Calculated properties

DFT (r2SCAN) gives the (11-20) surface of ScMoC2 (space group P63/mmc) (7.8 Å film) an electron work function of 3.64 eV.
DFT (LDA) gives a (001) film of NiCuTe (about 12 Å thick (on the ordered crystal's own axes)) an electron work function of 4.29 eV.
optB88-vdW predicts that the (010) face of Ta-Rh compound TaRh2 (space group Cmmm, orthorhombic) (6.0 Å film) has an electron work function of 4.59 eV.
r2SCAN+rVV10+SOC predicts that the (100) face of Ba-Ag-Sn compound BaAg3Sn (space group I4mm, tetragonal) (5.0 Å film) has an electron work function of 3.33 eV.
DFT (r2SCAN) gives the (100) face of Ti-Pd-Ni compound Ti2PdNi2 (space group P4/mbm, tetragonal) (10.1 Å film) an electron work function of 3.97 eV.
hybrid DFT (HSE06) predicts that the (010) face of hafnium zirconium nitride (Hf5Zr2N2) (space group C2/m, monoclinic) (8.8 Å film) has an electron work function of 3.41 eV.
HISS gives ordered NbW0.8Mo0.2(101) surface (space group P4/mmm, tetragonal) (9.4 Å film) an electron work function of 3.89 eV.
DFT (r2SCAN) predicts that the (100) face of Sc-Pd-Ag compound Sc2Pd2Ag (space group P4/mbm, tetragonal) (14.7 Å film) has an electron work function of 3.43 eV.
r2SCAN+D3(BJ) predicts that the (001) surface of Ti2Al (space group Pnma) (12.6 Å film) has an electron work function of 3.69 eV.
HISS predicts that the (010) face of scandium iron silicide (Sc2FeSi2) (space group C2/m, monoclinic) (3.9 Å film) has an electron work function of 3.72 eV.
DFT (PBEsol) gives the (10-10) surface of ZrCu2Ga (space group P63/mmc) (10.8 Å film) an electron work function of 3.71 eV.
r2SCAN+SOC gives the (001) surface of Au3In (space group Pmmn) (5.1 Å film) an electron work function of 4.76 eV.
BLYP gives the (311) face of Rh-Co compound RhCo3 (space group Pm-3m, cubic) (5.4 Å film) an electron work function of 3.94 eV.
DFT (r2SCAN) gives the (010) surface of SrLaO4 (space group Cm) (10.1 Å film) an electron work function of 4.43 eV.
hybrid DFT (HSE06) gives manganese mononitride(110) surface (space group I4/m, tetragonal) (10.5 Å film) an electron work function of 5.68 eV.
HISS gives the (001) face of Ca-Ir-Ga compound CaIrGa4 (space group Pmma, orthorhombic) (20.7 Å film) an electron work function of 3.36 eV.
DFT (r2SCAN) gives the (100) surface of MnCr2WO8 (space group Cmmm) (9.5 Å film) (remark: not the ground state) an electron work function of 5.74 eV.
DFT (r2SCAN) gives the (11-20) surface of CuS2 (space group R-3m) (12.7 Å film) an electron work function of 5.18 eV.
MS-B86bl predicts that a (001) film of Ni-Au-Zn compound NiAu2Zn2 (about 11 Å thick (on the ordered crystal's own axes)) has an electron work function of 4.31 eV.
mBEEF predicts that the (110) face of Sr-Ni compound Sr2Ni3 (space group Cmce, orthorhombic) (4.5 Å film) has an electron work function of 1.96 eV.
DFT (PBEsol) gives the (010) surface of LaFe2C2 (space group Fddd) (4.3 Å film) an electron work function of 3.12 eV.
HSEsol predicts that the (11-20) surface of BaLa2Co (space group R3m) (4.1 Å film) (remark: doubtful) has an electron work function of 2.63 eV.
DFT (PBEsol) predicts that a (100) film of barium magnesium germanide (BaMg2Ge2) (about 9 Å thick) has an electron work function of 3.20 eV.
BEEF-vdW predicts that a (010) film of iridium manganese telluride (Ir2MnTe6) (about 8 Å thick (on the ordered crystal's own axes)) has an electron work function of 4.93 eV.